When ordered Hf0.5Ti0.5SnS4 in C2/m, No. 12 is calculated with LDA, the alloy formation enthalpy from the Imma parent compounds TiSnS4 and HfSnS4 is 2.431 meV atom⁻¹.